At the DFT-r2SCAN level, C on O's site in bixbyite In2O3 (Ia-3) (remark: this charge state isn't settled) shows a carbon Bader net charge at a total defect charge of +6 of 2.29 e.